[harmonic transition-state theory on rev-vdW-DF2] ligand-loss step Al(CH3CH(CH2)CH3)3Cl(ad) → Al(CH3CH(CH2)CH3)2Cl(ad) + CH3CH(CH2)CH3(ad) on the Al-terminated Al3Ta(110) slab (remark: this method missed its lab check on barriers; an earlier saddle may be higher; only an estimate, as no saddle converged; further bonds break past the saddle): log10(k_f/s⁻¹) at 200 °C = 8.0, log10(k_f/s⁻¹) at 300 °C = 8.9, log10(k_f/s⁻¹) at 400 °C = 9.5
[r2SCAN with HSE06 band edges] rhombohedral GaInZnO4 in R3m, Cr atom occupying a Zn lattice site (Cr_Zn) (remark: a further charge may be stable; this method missed its lab check): lowest stable charge state = 0.00 e
[r2SCAN on HSE06 geometries] zinc-blende GaP in F-43m, interstitial Ga, charge +2, spin 1/2, about Td symmetry, nucleus: P with 4 Ga at 2.33 to 2.37 Å, 4.57 Å from the atom with the most spin, mean of 12 alike: net unpaired spin inside the atomic Voronoi polyhedron = 0.007 electrons
[r2SCAN+rVV10] alpha-cristobalite SiO2 (101) surface, single silanol coverage 4.9 /nm², reaction O-HfCl3* + NH3 → O-HfCl2(NH2)* + HCl (co-reactant's ligand exchange; following O-H* + HfCl4 → O-HfCl3* + HCl; the grafted Hf is bonded to one O and one OH of the surface), cell cross-section 1.63 nm² parallel to the surface (remark: the saddle may be that of another motion): QTAIM (Bader) charge of the reacting Hf atom at the transition state = 2.57 e, QTAIM (Bader) charge of the reacting Cl atom at the transition state = -0.28 e, QTAIM (Bader) charge of the reacting N atom at the transition state = -1.35 e, QTAIM (Bader) charge of the reacting H atom at the transition state = 0.31 e
[binary-encounter-Bethe (BEB) theory on Hartree-Fock orbitals with an ωB97M-V threshold] gaseous CoH(CO)4, name: tetracarbonylhydridocobalt (remark: not checked against measurements; its ionization threshold is unsure; Hartree-Fock's electronic state may differ from DFT's): Maxwell-averaged electron ionisation rate coefficient ⟨σv⟩ at T_e = 2 eV = 2.5e-16 m³/s, Maxwell-averaged electron ionisation rate coefficient ⟨σv⟩ at T_e = 3 eV = 1.7e-15 m³/s, Maxwell-averaged electron ionisation rate coefficient ⟨σv⟩ at T_e = 5 eV = 1.1e-14 m³/s, Maxwell-averaged electron ionisation rate coefficient ⟨σv⟩ at T_e = 10 eV = 6.7e-14 m³/s
[r²SCAN] B-Nb2O5 in C2/c, Si on O's site, on the 8f site with 2 Nb neighbours at a mean 1.94 Å: Bader charge of the Si atom in charge state +6 = 3.34 e, Bader charge of the Si atom in charge state +4 = 2.78 e
[r2SCAN+rVV10] a single Ru adatom on one layer of pseudomorphic Pt on W(110) (remark: the added element's arrangement is assumed): nearest-neighbour distance to Pt at the preferred adsorption site = 2.53 Å, height h at the preferred adsorption site, above the top atom of the clean surface = 1.83 Å, Bader charge q in the most favorable site = 0.32 e, adatom spin moment magnitude (Hirshfeld) at the preferred adsorption site = 2.68 μ_B
[ωB97M-V/SMD//B3LYP-D4 with no outer waters] aqueous conversion of [Cu(C2H3N)(H2O)3]⁺ (distorted tetrahedral, singlet, ligand bound by 1 N) to [Cu(C2H3N)(H2O)]⁺ (linear, singlet, ligand bound by 1 N), balanced by liquid water; ligand, in any protonation state: acetonitrile (remark: not checked against measurements): standard-state Gibbs free energy change (25 °C) = -1.6 kJ/mol
[r²SCAN] amorphous gallium zinc oxide with an atomic Ga:Zn ratio of 1:2, Zn atom (neighbours O at 1.92, 1.93, 1.94 and 2.28 Å; nearest metal Ga at 2.72 Å; 2.33 Å from the defect) at an O vacancy (charge +1; the missing O was bonded to 1 Ga and 2 Zn; nearest metals Ga at 1.7 Å, Zn at 2.0 Å, Zn at 2.3 Å, Ga at 3.2 Å and Ga at 3.5 Å) (remark: a learned potential made the glass; this form is never the stable one in HSE06): s contribution to the local spin moment in the PAW sphere = -0.001 electrons, p-orbital spin population in the atom's PAW sphere = 0.001 electrons, atomic d spin population ρ_d within the PAW radius = 0.008 electrons
[HSE06 on r2SCAN geometries] amorphous indium gallium oxide with an atomic In:Ga ratio of 1:1, O atom (bonded to 2 In and 1 Ga; 2.85 Å from the defect) at an O vacancy (charge 0; the missing O was bonded to 2 In and 1 Ga; nearest metals Ga at 1.7 Å, In at 1.9 Å, In at 2.0 Å, Ga at 3.7 Å and In at 3.7 Å) (remark: such values missed their lab check; a learned potential made the glass; the structure isn't a minimum in HSE06): ¹⁷O quadrupolar coupling constant C_Q = 5.57 MHz
[PBEsol ΔSCF on r2SCAN geometries] wurtzite GaN in P63mc, Sn on Ga's site next to a vacancy of N, charge +2, atom: Ga with 3 N at 1.89 to 1.90 Å, 2.1 Å from the defect (remark: such values missed their lab check, which had only other elements): Ga 2p core-level binding energy shift from the defect-free crystal = 1.22 eV
[ωB97M-V//ωB97X-D3(BJ)] reaction PtI2(g) → PtI(g) + I(g) (remark: not checked against measurements; unsure, as CCSD(T) disagrees; includes a large, rough spin-orbit shift): D_0 = 2.15 eV
[PBEsol (partly with r2SCAN force constants) + T-matrix and Boltzmann transport] corundum-type Ga2O3, N atom occupying an O lattice site (N_O), q = -1, n_def = 1 × 10²⁰ cm⁻³, no scattering by free carriers (remark: the same calculation in r2SCAN missed its lab check on dopants that give free carriers): mode-averaged phonon scattering rate at 1.5 THz due solely to defect-induced mass disorder = 0.00020 ns⁻¹, mode-averaged phonon scattering rate at 2 THz due solely to defect-induced mass disorder = 0.00059 ns⁻¹, mode-averaged phonon scattering rate at 3 THz due solely to defect-induced mass disorder = 0.0026 ns⁻¹, mode-averaged phonon scattering rate at 4 THz due solely to defect-induced mass disorder = 0.0051 ns⁻¹, mode-averaged phonon scattering rate at 6 THz due solely to defect-induced mass disorder = 0.0042 ns⁻¹, mode-averaged phonon scattering rate at 8 THz due solely to defect-induced mass disorder = 0.27 ns⁻¹
[ωB97M-V/SMD//B3LYP-D4] third intermediate in the aqueous cleavage of the Si-N bond of Si(OH)3-NHCH3 (a cluster model of SiCN) by OH⁻, 3 further explicit waters, etchant at 1 mol/L, associative path; at this point: adduct: WBI of the Si–N bond to the leaving group = 0.34, partial charge on the central Si from IAO population analysis = 1.82 e, IAO atomic charge on the departing N atom = -0.61 e
[r²SCAN] a-In-Ti-O with an In:Ti atomic ratio of 5:1 (remark: a learned potential made the glass; not checked against measurements): share of linked metal-oxygen polyhedra that share a corner = 68 %, share of linked metal-oxygen polyhedra that share an edge = 31 %, share of linked metal-oxygen polyhedra that share a face = 1 %
[rev-vdW-DF2] Si substituting for Al at the coincidence interface of NiAl(110) with two sheets of graphene, one solute atom per 1.04 nm², matched at 9:20 surface cells, rotated by 30°, graphene strained by 0.8% and -1.2% (remark: the same calculation in r2SCAN missed its lab check; an idealized interface, with no sites tried inside the graphene): Rice-Wang change in work of separation per solute atom, solute on the NiAl fracture surface (negative if embrittling) = 0.02 eV
[r2SCAN+rVV10] Si0.5Ge0.5(100) with coadsorbed OH (on every dimer Si) and H (on every dimer Ge) in an alternating-side pattern along the row, etch step (*Ge)(*GeH)(*Si)Si(OH) + HF(g) + HF(g) → (*Ge)(*GeH)SiF(OH) + *SiH + HF(g) (HF breaking the Si-Si back bond, with a second HF as the proton's relay), Si site with initial bond lengths Si–O 1.66 Å, Si–Si 2.36 Å, Si–Ge 2.40 and 2.47 Å, cleavage of the 2.36 Å bond, 1.22 nm² surface cell (remark: this method missed its lab check on barriers; one random arrangement of the alloy): E_a (from the adsorbed state) = 1.48 eV, saddle-point energy relative to the separated-reactant asymptote = 0.02 eV, transition-state energy relative to the adsorbed products = 1.46 eV
[PBEsol] 2×1-reconstructed (100) face of silicon with one hydrogen atom chemisorbed on every dimer atom, band of the C-C stretch of CH bonded to two C and Ru (the higher in wavenumber of 2 such; 2 modes per cell) at the reacting site after the step Si-H* + RuCp2 → Si-Ru(C5H5)* + CpH, cell covering 1.2 square nanometres (remark: not checked against measurements; the product may have lower forms; rough, from few k-points): absolute IR intensity A per cell (E ∥ surface, both directions summed) = 63 km/mol
[HSE06 on r2SCAN geometries (VASP)] hexagonal SiC in P6_3mc, carbon substituting for silicon at a (0001) quadruple Shockley-type stacking fault, (4,4) in Zhdanov notation,, 4H, Zhdanov notation read toward the Si face, charge state 0, relative to the same defect on the bulk cubic site (remark: not checked against measurements): E_site (hexagonal stacking, 0.9 Å from the fault midplane toward the anion face) = 0.036 eV, E_seg (cubic stacking, 1.6 Å from the fault midplane toward the cation face) = -0.013 eV
[rev-vdW-DF2//r2SCAN+rVV10] OH-terminated amorphous Al2O3 (7.2 OH nm⁻²), reaction OH* + APTES → C9H22NO3Si* + H2O (APTES = (3-aminopropyl)triethoxysilane), cell footprint 1.11 nm² (remark: not checked against measurements; one patch of a glass that a learned potential made; the slab has a lower form): adsorbed-product state energy with respect to the isolated reactants = -1.32 eV, E(separated products) − E(separated reactants) = -0.40 eV, energy required to desorb the gaseous product = 0.92 eV
[non-spin-polarized r2SCAN+rVV10//rev-vdW-DF2 in VASP] the reaction CH3CH2CHCH2* → CH3CHCHCH2* + H* on Rh(211) (remark: the same calculation in rev-vdW-DF2 missed its lab check; these minima needn't be the lowest): E_TS − E_min, with min the local minimum just before the transition state = 0.036 eV, intrinsic reverse barrier from the local minimum adjoining the transition state on the product side = 0.513 eV
[ωB97M-V with measured sublimation enthalpies and rev-vdW-DF2's formation energy of the solid] deposition of TiSi2(s) from TiI4(g) and 4 SiH3N(CH3)2(g), releasing 4 CH3NCH2(g), 2 SiI2(g) and 8 H2(g) (remark: this method missed its lab check): enthalpy of reaction at 298 K = 7.07 eV
[HSE06 on r2SCAN geometries] amorphous In-Ga-Zn oxide (In:Ga:Zn = 4:1:1), O atom (bonded to 4 In; 3.34 Å from the defect) at interstitial H (charge -1; as H on metal; nearest metals In at 1.7 Å, In at 2.1 Å, In at 3.1 Å, Ga at 3.2 Å and Ga at 3.4 Å) (remark: such values missed their lab check; a learned potential made the glass; usually not the lowest form at this charge): ¹⁷O quadrupolar coupling constant C_Q = 1.47 MHz
[PBE0-D3(BJ)//ωB97X-D3(BJ)] gaseous ZrOBr2, name: dibromooxozirconium (remark: not checked against measurements): vertical IP = 10.48 eV, adiabatic IE = 9.92 eV, electron affinity (vertical) = 2.00 eV, adiabatic electron affinity (EA_a) = 2.15 eV, anion vertical detachment energy = 2.27 eV
[r2SCAN+rVV10] bare (-111) surface of monoclinic ZrO2, C atom (in C3H9Si; bonded to 3 H and Si; one of 3 alike) of the adsorbed product of the step SiMe3(NMe2) → SiMe3* + NMe2*, 0.75 nm⁻² coverage (remark: the product may have lower forms): minimum bond distance r_min(C–H) = 1.09 Å, longest C-H bond distance = 1.10 Å, bond distance R(C–Si) = 1.87 Å, height along the surface normal, measured from the adsorbate-free slab's topmost heavy atom = 2.7 Å
[harmonic transition-state theory on RPBE//rev-vdW-DF2] scission of surface-bound CCH2CH2CCCHCHC into surface-bound CCH2CH2C and CCHCHC on Ir(111) predosed with O to 5.8 atoms/nm², 1.03 nm² of surface per periodic cell (remark: the barrier may be too high, as the path starts above the reactants' lowest state; the layer rearranges into a higher form than its reference, and a lower one may exist): log10 of the reverse rate constant in s⁻¹ at 300 °C, per site at unit coverages = -0.3
[ωB97X-D3(BJ)] gaseous Si(NiPr2)⁺, singlet, cation of: (diisopropylamido)silicon: ZPVE = 5.347 eV
[ωB97X-D3(BJ)] gaseous AuMe2⁺, singlet, cation of: dimethylgold: ZPVE = 1.995 eV
[PBE0-D3(BJ)//ωB97X-D3(BJ)] gas-phase dissociative ionization e⁻ + FeCpH → FeCp + H⁺ + 2 e⁻ (remark: not checked against measurements; a ground state's spin is unsure): thermochemical reaction threshold ΔE(0 K) = 16.65 eV
[PBEsol on HSE06 geometries] SiO2 on Si(001), Si dangling bond (backed by three O) with added SH (charge 0; 3.3 Å into the amorphous SiO2 from the interface; nearest its centre are S at 0.8 Å, H at 1.2 Å and Si at 1.5 Å) in a stack (remark: atoms' shifts narrowly missed their lab check; one small model of the interface): initial-state Si 2p core-electron binding energy shift (ΔCEBE) induced by the defect on one atom lying 4.0 Å from its centre, the higher in value of 2 classes at that radius = 0.11 eV, defect-induced initial-state O 1s CLS of a single atom at 4.1 Å from the centre of the defect = 0.05 eV, initial-state ΔBE(O 1s) due to the defect (avg. of 2 atoms, 4.6 Å from defect center) = 0.07 eV, defect-induced initial-state O 1s CLS of a single atom at 4.7 Å from the centre of the defect = 0.06 eV, defect-induced initial-state O 1s CLS of a single atom at 4.9 Å from the centre of the defect = 0.06 eV
[a collision-limit estimate on ωB97M(2)//PBE0-D3(BJ)] gas-phase reaction FeCp(SiH3)(CO)2 → Fe(SiH3)(CO)2 + Cp (remark: not checked against measurements; far from the other functionals; a ground state's spin is unsure): upper-bound log10 k(p→∞) at 200 °C, with k in s⁻¹ = -40.5, upper-bound log10 k(p→∞) at 300 °C, with k in s⁻¹ = -29.8, upper-bound log10 k(p→∞) at 400 °C, with k in s⁻¹ = -22.2
[r2SCAN+rVV10] wurtzite GaN alloyed with Y at 16.7% of the cation sites, (0001) film, +3% epitaxial strain, one Ga40Y8N48 SQS supercell (remark: not checked against measurements): ε_⊥^S (static, E ⊥ c) = 11.62, ε_33^S (static) = 13.66